Calculated properties

formula; space group; theory; remark; result; lab value
Li5O5Sb; C2/m; HSE06; -; "theoretical direct band gap 5.36 eV; theoretical band gap including spin-orbit coupling 5.00 eV"; -
TmCuW2O8; P2/c; HSE06; 4f levels left out; "theoretical direct band gap 2.56 eV; theoretical band gap including spin-orbit coupling 2.36 eV"; -
O5SiW; P4/n; HSE06; -; "theoretical direct band gap 4.84 eV; theoretical band gap including spin-orbit coupling 4.55 eV"; -
HS2V; P2_1/m; r2SCAN; -; theoretical direct band gap 0.86 eV; -
GeO8Pb6; P6_3mc; HSE06; -; "theoretical direct band gap 3.40 eV; theoretical band gap including spin-orbit coupling 3.30 eV"; -
calcium indium chloride (Ca3In2Cl8); R-3m; HSE06; -; theoretical direct band gap 4.77 eV; -
double perovskite AlCa2O6Ta; -; HSE06; -; "theoretical direct band gap 5.99 eV; mass per unit volume 5.77 g/cm³; energy above the lowest-energy combination of other phases -16 meV per atom"; -
potassium tin selenide (K2SnSe3); P-1; HSE06; -; "theoretical direct band gap 2.61 eV; theoretical band gap including spin-orbit coupling 2.55 eV"; -
Cd3SeS2; Fdd2; HSE06; -; theoretical direct band gap 1.89 eV; -
indium selenide (InSe); Pnnm; HSE06; -; "theoretical direct band gap 2.01 eV; theoretical band gap including spin-orbit coupling 1.58 eV"; "InSe (layered): smallest direct gap 1.42 eV (optical); InSe (phase not stated): band gap 1.3 eV (298 K, direct, bulk)"
rubidium copper sulfide (RbCu3S2); C2/m; r2SCAN; -; theoretical direct band gap 0.84 eV; -
BiGeRbS4; P2_1/c; HSE06; -; "theoretical direct band gap 2.90 eV; theoretical band gap including spin-orbit coupling 2.31 eV"; BiGeRbS4 (monoclinic): band gap 2.23 eV